DFT results

Compound & Symmetry & System & Theory & Remark & Result \\
\hline
dissociation of adsorbed AlCl$_3$ into adsorbed AlCl$_2$ and Cl on AlCl-precovered Ir(111) (4.8 AlCl per nm²) & - & surface cell area 1.03 nm² & harmonic transition-state theory on rev-vdW-DF2 & this method missed its lab check on clean surfaces' barriers & 300 °C reverse rate constant per site at unit coverages, log10(k/s⁻¹) 10.1; log10(s$_r$) at 300 °C, with s$_r$ the reactive sticking coefficient without blocking by the layer 0.0 \\
rhombohedral perovskite lanthanum aluminum oxide & - & N substituting for O complexed with Hf substituting for Al, charge 0, C1 symmetry, local vibrational mode: the only one found about its light atoms, an asymmetric Al-N-Hf stretch & r2SCAN & its lab check passed, but had no case like this; the structure changed as it relaxed & harmonic wavenumber shift Δν for ¹⁵N-for-¹⁴N substitution at the defect's nitrogen atom -24.3 1/cm \\
polar orthorhombic (Pca21) HfO$_2$ with Ba on 6.25% of the cation sites and W on 6.25% of the cation sites & - & no applied stress, random alloy modelled by one Hf$_{28}$Ba$_2$W$_2$O$_{64}$ SQS, single-domain, axis convention: 1 the longest axis, 3 parallel to P on the fluorite-referenced branch & PBEsol & not checked against measurements; uncertain, as one strain is very soft & d33 -2.9 pm/V; d31 -7.4 pm/V; d32 -0.5 pm/V; d15 -3.6 pm/V; d24 8.7 pm/V \\
α-GeSe & Pnma & Pt on Ge's site & HSE06 & - & shortest Pt–Se bond length, q = 0 2.45 Å; Pt displacement from the ideal lattice site, charge state 0 1.51 Å; shortest Pt–Se bond length, q = -2 2.45 Å; Pt displacement from the ideal lattice site, charge state -2 1.12 Å \\
silicon-I & - & Li in an interstitial position complexed with a Pt substitutional, total magnetization (μB): 1 for q = 0, 2 for q = -1 & DD-r²SCAN + one-dimensional multiphonon theory with HSE06 coupling & the spin is unsure; such values missed their lab check badly, and real capture can be far faster & direct non-radiative multiphonon capture cross-section for electrons at 300 K, defect initially in charge state 0 1.5e-16 cm² \\
hydroxylated anatase TiO$_2$(001) surface (4.7 terminal OH/nm²) & - & N atom (in C6H16N2Ti; bonded to 2 C and Ti; one of 2 alike) of the adsorbed product of the step O-H* + O-Ti(NEtMe)3* → (O)2Ti(NEtMe)2* + HNEtMe (earlier: Ti(NEtMe)4 binds at O-H and loses NEtMe as HNEtMe), surface coverage 0.78 nm⁻² & r²SCAN ΔSCF on r²SCAN+rVV10 geometries & not checked against measurements; the real surface's full reconstruction is left out; the product may have lower forms & core-level N 1s binding-energy shift (relative to N bonded to 2 C and Ti in gaseous Ti(NEtMe)4) 0.46 eV; initial-state part of the N 1s shift (relative to N bonded to 2 C and Ti in gaseous Ti(NEtMe)4) 1.46 eV; final-state (screening) part of the N 1s shift (relative to N bonded to 2 C and Ti in gaseous Ti(NEtMe)4) -1.00 eV \\
wurtzite gallium(III) nitride & - & Zn substituting for Ga complexed with As substituting for N, ground-state structure at each charge state q & DD-r²SCAN & not checked against measurements & lowest of the three principal elastic dipole components, charge -1, Fermi level pinned to the VBM (positive = lattice dilation) 21.8 eV; median eigenvalue of P$_{ij}$ for q = -1 and E$_F$ = E$_v$ (positive = lattice expansion) 22.5 eV; elastic dipole tensor, max. principal value (q = -1, E$_F$ at VBM, > 0 for expansion) 26.3 eV \\
Σ3 (112)[1$\bar{1}$0] symmetric tilt grain-boundary diffusion of interstitial B in CsCl-type NiAl & - & - & RPBE & not checked against measurements & segregation energy of the defect from the NiAl lattice interior (negative = trapped at the boundary) -1.60 eV \\
substitutional aluminum (Al_In) with additional fluorine near the a-HfO$_2$/a-In$_2$O$_3$ heterointerface & - & 6.7 angstroms inside the In$_2$O$_3$ (amorphous) from interface 1 & HSE06 & one site in one model; includes a wider rearrangement of the stack; not checked against measurements & F dissociation energy to interstitial F 5.8 Å into a-In$_2$O$_3$, E$_F$ at the VBM of a-In$_2$O$_3$ 4.55 eV; binding energy versus interstitial F 5.8 Å into amorphous In$_2$O$_3$, positive if bound, E$_F$ at the center of the a-In$_2$O$_3$ band gap 1.50 eV; E$_{bind}$ (> 0 if bound) relative to interstitial F 5.8 Å into amorphous In$_2$O$_3$, E$_F$ at CBM (a-In$_2$O$_3$) -0.16 eV \\
polar orthorhombic ZrO$_2$ (space group Pca2₁) & - & in-plane lattice fixed to the polar phase's (011) plane at +3% biaxial strain, most stable orientation of this phase & LDA & not checked against measurements & relative energy with respect to the ferroelectric Pca2_1 film 0.0 meV per formula unit \\
amorphous In-Ga-Zn oxide (In:Ga:Zn = 4:2:3) & - & O atom (neighbours Zn at 2.03 Å (which has 4 O), Zn at 2.09 Å (4 O), In at 2.10 Å (6 O), In at 2.20 Å (6 O)), defect-free, quenched sample 5, 1 eV broadening, energy scale calibrated to ZnO's measured peak & LAK with a full core hole on r²SCAN geometries & such values missed their lab check; a learned potential made the glass & photon energy at which the O K-edge absorption cross section first reaches 0.25 Mb 531.75 eV; center of gravity of the O K-edge absorption from 528 to 548 eV 538.22 eV; photon energy of the 1st of 2 absorption maxima at the oxygen K edge 533.8 eV; O K-edge absorption peak energy (2nd of 2 peaks) 538.1 eV \\
intermediate 3 for the HF-mediated scission of the Si–N bond in SiF$_3$–NHSi(NH$_2$)$_3$ (model cluster for SiNₓ) in water & - & 3 further explicit waters, etchant at 1 mol/L, associative path; at this point: adduct & B3LYP-D4/C-PCM & - & Si–N distance to the leaving group 2.041 Å; new Si–O bond length 1.758 Å; angle between the newly bound group and the leaving group at the reaction center 88 degrees \\
atom of molybdenum in place of silicon at the coincidence boundary between (0001)-oriented ruthenium and the Si-terminated (111) face of CoSi$_2$ & - & areal solute density 1/0.86 nm⁻², commensurate 7:13 surface cells, θ = 5.2°, ε(Ru) = 2%, 2% & PBEsol & not checked against measurements; an idealized interface, with no sites tried inside the Ru & energy change on moving the solute from a substitutional site in bulk CoSi$_2$ to the most stable segregation site 0.00 eV \\
Y$_3$Al$_5$O$_{12}$ garnet & - & P substituting for Y & DD-RSH-CAM & - & shortest P–O bond length, q = -2 1.77 Å; P displacement from the ideal lattice site, charge state -2 1.03 Å \\
cubic zinc(II) sulfide & - & Re substituting for Zn & HSE06 & - & shortest Re–S bond length, q = +3 2.22 Å; Re displacement from the ideal lattice site, charge state +3 0.05 Å; shortest Re–S bond length, q = +2 2.26 Å; Re displacement from the ideal lattice site, charge state +2 0.04 Å; shortest Re–S bond length, q = +1 2.29 Å; Re displacement from the ideal lattice site, charge state +1 0.02 Å \\
AlN(10-10), with one OH on each top Al and one H on each top N & - & band of the Al-O stretch of OH bonded to Al (mixed with the motion of the slab's own bonds; 2 modes per cell) at the reacting site after the step O-H* + SiMe3(NMe2) → O-SiMe3* + HNMe2, 0.9 nm² cell & r²SCAN+rVV10 & the product may have lower forms & mean length of the bonds involved in the stretch 1.732 Å; Cartesian force constant of the bonded pair projected onto the bond axis 19.5 eV/Å²; contrib. of named motion to band 76 % \\